Computed values

Q: What does HSE06 ΔSCF on r2SCAN+rVV10 geometries give for a surface O atom (bonded to H and Si, and to In of the adsorbate; 0.1 Å above the adsorbate-free surface's top heavy atom) beside the adsorbed product of the step In-O-H* + Hf(NMe2)4 → In-O-Hf(NMe2)3* + HNMe2 (earlier: InMe3 binds at O-H and loses Me as CH4, then H2O replaces the grafted group's Me with OH, releasing CH4 (twice)) on α-cristobalite SiO2 (101) with silanol number αOH = 4.9 nm⁻² (single silanols) (adsorbate coverage of 0.61 per nm²) (remark: its lab check passed, but had no case like this; the product may have lower forms)?
A: The O 1s BE (vs. E_vac of the adsorbate-free surface, one-point calibration to experiment) is 539.14 eV and the O 1s relative binding energy (substrate line set to zero) is 1.19 eV.

Q: What does r2SCAN ΔSCF on r2SCAN+rVV10 geometries give for an O atom (in C3H9HfNO; bonded to H and Hf, and to Hf of the surface) of the adsorbed product of the step (O)2Hf(NEtMe)2* + H2O → (O)2Hf(NEtMe)(OH)* + HNEtMe (earlier: Hf(NEtMe)4 binds at O-H and loses NEtMe as HNEtMe, then the grafted group loses NEtMe as HNEtMe to another O-H) on hydroxylated (-111) surface of monoclinic HfO2 with 2.3 terminal and 2.3 bridging OH groups per nm² (adsorbate coverage of 0.76 per nm²) (remark: its lab check passed, but had no case like this; the product may have lower forms)?
A: The O 1s BE (vs. E_vac of the adsorbate-free surface, one-point calibration to experiment) is 536.63 eV, the O 1s relative binding energy (substrate line set to zero) is 1.43 eV, the O 1s CLS in the initial-state approximation, relative to the substrate peak is 0.32 eV and the O 1s final-state shift vs. the substrate line is 1.11 eV.

Task: estimate the HSE06 ΔSCF on r2SCAN+rVV10 geometries result for a surface O atom (bonded to 2 Al; 4.9 Å below the adsorbate-free surface's top heavy atom) beside reacted CF2 (turned into CH2F2O (with H2O from the slab, with no bond to the surface)) on a-Al2O3 (7.2 OH/nm²) (adsorbate coverage of 0.90 per nm²) (remark: its lab check passed, but had no case like this; one small patch, and a learned potential made the glass; the surface is metastable, as it has a lower form; other products may be lower).
Answer: O 1s BE (vs. E_vac of the adsorbate-free surface, one-point calibration to experiment) 534.52 eV and O 1s relative binding energy (substrate line set to zero) -1.47 eV

Q: What does RPBE ΔSCF on r2SCAN+rVV10 geometries give for an O atom (bonded to C, and to Ru of the surface) of intact adsorbed CF3COOH on bare Ru(0001) surface (adsorbate coverage of 0.99 per nm²) (remark: its lab check passed, but had no case like this)?
A: The O 1s core-electron binding energy (CEBE) from EF on a scale anchored to one measured line is 530.29 eV.

Q: What does RPBE ΔSCF on r2SCAN+rVV10 geometries give for an O atom (in C5O5W; bonded to C, and to Mo of the surface) of the adsorbed product of the step W(CO)6 → W(CO)5* + CO* on bare Mo(110) surface (adsorbate coverage of 0.89 per nm²) (remark: its lab check passed, but had no case like this; the product may have lower forms)?
A: The O 1s core-electron binding energy (CEBE) from EF on a scale anchored to one measured line is 530.79 eV.

Q: What does r2SCAN ΔSCF on r2SCAN+rVV10 geometries give for a surface O atom (bonded to Ir, and to C of the adsorbate; 0.8 Å above the adsorbate-free surface's top heavy atom) beside reacted EtCOOH (split into C3H5O (on Ir and O) and OH (on Ir)) on Ir(111) slab with a p(2×2) array of O adatoms in threefold fcc positions (¼ monolayer) (adsorbate coverage of 0.98 per nm²) (remark: its lab check passed, but had no case like this; other products may be lower)?
A: The O 1s core-electron binding energy (CEBE) from EF on a scale anchored to one measured line is 531.04 eV.

Q: What does r2SCAN ΔSCF on r2SCAN+rVV10 geometries give for an O atom (in C5HF6O2; bonded to C; accepting an H bond from O) of reacted hexafluoroacetylacetone (enol) (split into C5HF6O2 (on Ga and O) and H (on O)) on bare (010) β-Ga2O3 (adsorbate coverage of 0.73 per nm²) (remark: its lab check passed, but had no case like this; the surface is metastable, as it has a lower form; other products may be lower)?
A: The O 1s BE (vs. E_vac of the adsorbate-free surface, one-point calibration to experiment) is 537.60 eV, the O 1s relative binding energy (substrate line set to zero) is 1.26 eV, the O 1s CLS in the initial-state approximation, relative to the substrate peak is 0.67 eV and the O 1s final-state shift vs. the substrate line is 0.59 eV.

Task: estimate the HSE06 ΔSCF on r2SCAN+rVV10 geometries result for an O atom (bonded to C and Al) of gaseous isopropoxodimethylaluminium (AlMe2(OiPr)) (isolated molecule) (remark: its lab check passed, but lacked some of these elements).
Answer: O 1s CEBE (vs. vacuum, calibrated to one measured line) 536.75 eV and XPS chemical shift of O 1s vs. O bonded to 2 H in H2O(g) -3.15 eV

Task: estimate the HSE06 ΔSCF on r2SCAN+rVV10 geometries result for an O atom (in C6H15O3Ti; bonded to C and Ti, and to Ti of the surface) of the adsorbed product of the step O-Ti(OiPr)3* + H2O → O-Ti(OH)(OiPr)2* + iPrOH (earlier: Ti(OiPr)4 binds at O-H and loses OiPr as iPrOH) on hydroxyl-covered anatase TiO2(001) with a terminal OH density of 4.7 × 10¹⁴ cm⁻² (adsorbate coverage of 0.78 per nm²) (remark: its lab check passed, but had no case like this; the real surface's full reconstruction is left out; the product may have lower forms).
Answer: O 1s BE (vs. E_vac of the adsorbate-free surface, one-point calibration to experiment) 536.82 eV and O 1s relative binding energy (substrate line set to zero) 1.07 eV

Task: estimate the r2SCAN ΔSCF on r2SCAN+rVV10 geometries result for a surface O atom (bonded to H and In, and to Al of the adsorbate; donating an H bond to O; 2.0 Å below the adsorbate-free surface's top heavy atom) beside the adsorbed product of the step O-H* + O-AlMe2* → (O)2AlMe* + CH4 (earlier: AlMe3 monomer binds at O-H and loses Me as CH4) on a-InGaZnO4 (6.9 OH/nm²) (adsorbate coverage of 0.86 per nm²) (remark: its lab check passed, but had no case like this; one small patch, and a learned potential made the glass; the surface is metastable, as it has a lower form; the product may have lower forms).
Answer: O 1s BE (vs. E_vac of the adsorbate-free surface, one-point calibration to experiment) 536.19 eV, O 1s relative binding energy (substrate line set to zero) 1.64 eV, O 1s CLS in the initial-state approximation, relative to the substrate peak 0.56 eV and O 1s final-state shift vs. the substrate line 1.08 eV

Task: estimate the LAK ΔSCF on r2SCAN geometries result for an O atom (bonded to 1 Al at 1.76 Å and 2 Hf at 2.03 to 2.08 Å; bonded to the added Al; 4.0 Å into the amorphous HfO2 from the electrode's outer plane) at Al on Hf's site (3.1 Å into the amorphous HfO2 from the electrode's outer plane) in a stack of amorphous HfO2 between TiN(001) electrodes with 5.2 more O per nm² (remark: atoms' shifts narrowly missed their lab check; one small model of the interface; the stack has a lower, rebuilt form; includes a wider rearrangement of the stack; the oxide's binding energies are probably too high).
Answer: BE(O 1s) from the Fermi level after calibration against a single measured line 529.64 eV

Q: What does PBEsol ΔSCF on r2SCAN+rVV10 geometries give for an O atom (bonded to C and P; one of 3 alike) of gaseous triethoxyphosphine (P(OEt)3) (molecule in isolation)?
A: The O 1s CEBE (vs. vacuum, calibrated to one measured line) is 537.83 eV and the XPS chemical shift of O 1s vs. O bonded to 2 H in H2O(g) is -2.07 eV.